Computed values

| Formula | Space group | System | Functional | Anisotropic Eliashberg T_c (r2SCAN, with any spin-orbit correction) [K] |
|---|---|---|---|---|
| Ca2Al3 | R-3m | spin-orbit: if heavy | anisotropic Eliashberg theory in r²SCAN | 0.0 |
| cubic titanium(IV) carbide | - | - | anisotropic Eliashberg theory in r²SCAN | 0.0 |
| tetragonal Cu₃SiSe₄ | I4̄2m | - | anisotropic Eliashberg theory in r²SCAN | 0.0 |
| Sc3Ni2Al4 | P-6 | - | anisotropic Eliashberg theory in r²SCAN | 0.2 |
| orthorhombic Sm₃ZnO | Cmcm | - | anisotropic Eliashberg theory in r²SCAN | 1.4 |
| orthorhombic Y₃ZrN₄ | Cmmm | - | anisotropic Eliashberg theory in r²SCAN | 0.7 |
| orthorhombic Zr₃RuO | Pnma | - | anisotropic Eliashberg theory in r²SCAN | 6.2 |
| A15 Mo₃Ge | Pm3̄n | - | anisotropic Eliashberg theory in r²SCAN | 1.5 |
| rhombohedral Sc₂CuAl₃ | R3̄m | - | anisotropic Eliashberg theory in r²SCAN | 0.0 |
| tetragonal ZrZnGa₂ | P4/mmm | - | anisotropic Eliashberg theory in r²SCAN | 0.0 |
| monoclinic Ti₅O | C2/m | spin-orbit: if heavy | anisotropic Eliashberg theory in r²SCAN | 0.5 |
| B2 RuAl | Pm-3m | - | anisotropic Eliashberg theory in r²SCAN | 0.3 |
| Sc3As2Se | Immm | - | anisotropic Eliashberg theory in r²SCAN | 0.0 |
| tetragonal Nb₂Si | I4/mcm | - | anisotropic Eliashberg theory in r²SCAN | 0.4 |
| Cu2ZrGa | Fm-3m | spin-orbit: if heavy | anisotropic Eliashberg theory in r²SCAN | 0.6 |
| orthorhombic Sc₂NiGaSi₅ | Amm2 | - | anisotropic Eliashberg theory in r²SCAN | 2.5 |
| Nd3Mg4In4 | Immm | - | anisotropic Eliashberg theory in r²SCAN | 0.0 |
| Mg3ZnN | Pm-3m | - | anisotropic Eliashberg theory in r²SCAN | 0.5 |
| cubic ScPdCu₄ | F4̄3m | - | anisotropic Eliashberg theory in r²SCAN | 0.2 |
| monoclinic Sc₃PdGa₃ | C2/m | - | anisotropic Eliashberg theory in r²SCAN | 0.0 |
| C54 titanium digermanide | - | - | anisotropic Eliashberg theory in r²SCAN | 0.0 |
| tetragonal CaRu₂As₂ | I4/mmm | - | anisotropic Eliashberg theory in r²SCAN | 0.0 |
| Ni5Al2Ge | Cmmm | spin-orbit: if heavy | anisotropic Eliashberg theory in r²SCAN | 0.0 |
| orthorhombic ZrRh | Cmcm | - | anisotropic Eliashberg theory in r²SCAN | 0.0 |